DFT results

| Formula | Functional | Remark | Result |
|---|---|---|---|
| CuInSe2, doped with 10^20.7 cm⁻³ Zn, grown at 550 °C with anion share 1 and copper share 1 and 10^−2 bar of hydrogen, annealed at 400 °C | VASP (PBEsol) | a lower limit | log10 concentration at the solubility limit (at./cm³) 21.50 |
| lithium-doped ZnTe with a dopant concentration of 10^16 cm⁻³, grown at 720 °C and anion share 1 | HSE (33% exact exchange) defect and phase energies in mass action | - | log10 concentration at the solubility limit (at./cm³) 19.74; supersaturation (μ − μ_sat) -1.02 eV |